{"formula": "tetragonal Nb3CN2", "sg": "#139", "xc": "r²SCAN", "formation energy [eV per atom]": -0.99}
{"formula": "WMoCSi", "sg": "Pmm2", "xc": "r²SCAN", "formation energy [eV per atom]": 0.04}
{"formula": "tetragonal Li2CaSiO4", "sg": "#121", "xc": "RPBE", "formation energy [eV per atom]": -2.63}
{"formula": "hexagonal TaLuS2", "sg": "#187", "xc": "r2SCAN+SOC", "formation energy [eV per atom]": -1.14}
{"formula": "B2AlP2As", "sg": "P3m1", "xc": "PBEsol", "formation energy [eV per atom]": -0.09}
{"formula": "tetragonal TaRuRhCu", "sg": "#99", "xc": "SCAN", "remark": "doubtful: it includes the strain energy of another functional's geometry", "formation energy [eV per atom]": -0.34}
{"formula": "delta-Pd2Al3", "sg": "P-3m1", "xc": "PET-OMat-S (machine-learned potential)", "formation energy [eV per atom]": -0.78}
{"formula": "tetragonal HfZr2C3", "sg": "#139", "xc": "PET-OMAD-S (machine-learned potential)", "formation energy [eV per atom]": -0.96}
{"formula": "hexagonal Li7Zn", "sg": "#187", "xc": "revTPSS", "remark": "doubtful: it includes the strain energy of another functional's geometry", "formation energy [eV per atom]": -0.01}
{"formula": "half-Heusler TiNiGe", "sg": "F-43m", "xc": "AM05", "formation energy [eV per atom]": -0.69}
{"formula": "NaCl-type LaTe", "lab value": "formation enthalpy = -279.2 kJ/mol, or -1.447 eV/atom (298 K, Knudsen effusion mass spectrometry)", "xc": "AM05", "formation energy [eV per atom]": -1.59}
{"formula": "cubic HfNiGe", "sg": "#216", "xc": "r²SCAN", "formation energy [eV per atom]": -0.81}
{"formula": "tetragonal TaMo2", "sg": "#139", "xc": "r²SCAN", "formation energy [eV per atom]": -0.18}
{"formula": "cubic Li3Bi", "sg": "#225", "lab value": "formation enthalpy = -55.5 kcal/mol, or -0.602 eV/atom (298 K)", "xc": "PBEsol", "formation energy [eV per atom]": -0.57}
{"formula": "monoclinic B2PN", "sg": "#8", "xc": "PET-OMAD-S (machine-learned potential)", "formation energy [eV per atom]": -0.38}
{"formula": "monoclinic BaSrNBr", "sg": "#10", "xc": "LDA", "remark": "doubtful: it includes the strain energy of another functional's geometry", "formation energy [eV per atom]": -1.54}
{"formula": "ZrTaNb2N4", "sg": "P-6m2", "xc": "PET-OMAD-S (machine-learned potential)", "formation energy [eV per atom]": -1.48}
{"formula": "tetragonal Ta2IrCu", "sg": "#139", "xc": "SevenNet-0 (machine-learned potential)", "formation energy [eV per atom]": -0.19}
{"formula": "monoclinic Ca6AsP2I3", "sg": "#12", "xc": "PBEsol", "formation energy [eV per atom]": -1.50}
{"formula": "hexagonal ordered Nb0.75Ta0.25N", "sg": "#187", "xc": "PBEsol", "formation energy [eV per atom]": -1.30}
{"formula": "w-BN", "sg": "#186", "lab value": "formation enthalpy = -262 kJ/mol (w-BN (wurtzitic), 298 K, derived from measured w-BN to h-BN transformation enthalpy, differential scanning calorimetry)", "xc": "r2SCAN+rVV10", "remark": "doubtful: it includes the strain energy of another functional's geometry", "formation energy [eV per atom]": -1.41}
{"formula": "trigonal ordered In0.5Ga0.5P", "sg": "#156", "xc": "PBE", "formation energy [eV per atom]": -0.29}
{"formula": "tetragonal Ba2ZnN2", "sg": "#139", "xc": "PBE+D4", "formation energy [eV per atom]": -0.57}
{"formula": "rhombohedral BGaP2", "sg": "#160", "xc": "r²SCAN", "formation energy [eV per atom]": -0.23}
{"formula": "trigonal GaAl2P2Sb", "sg": "#156", "xc": "PBEsol", "formation energy [eV per atom]": -0.34}
{"formula": "cubic Zr3ScRu4", "sg": "#229", "xc": "PET-OMAD-S (machine-learned potential)", "formation energy [eV per atom]": -0.66}
{"formula": "cubic SnAu5", "sg": "#216", "lab value": "SnAu5 (ζ′, hcp, R32): formation enthalpy = -34.8 kJ/mol", "xc": "PBE+D3(BJ)", "remark": "doubtful: it includes the strain energy of another functional's geometry", "formation energy [eV per atom]": 0.08}
{"formula": "Cs2RbI3", "sg": "P-3m1", "xc": "r2SCAN+D3(BJ)", "formation energy [eV per atom]": -1.95}
{"formula": "rhombohedral TlBiTe2", "sg": "#166", "xc": "PET-OMat-S (machine-learned potential)", "formation energy [eV per atom]": -0.31}
{"formula": "tetragonal YTiSn", "sg": "#129", "xc": "PBEsol", "formation energy [eV per atom]": -0.59}
{"formula": "orthorhombic PtCu", "sg": "#59", "xc": "r²SCAN", "formation energy [eV per atom]": -0.11}
{"formula": "tetragonal Ta3Ru2Ga", "sg": "#123", "xc": "MACE-MPA-0 (machine-learned potential)", "formation energy [eV per atom]": -0.25}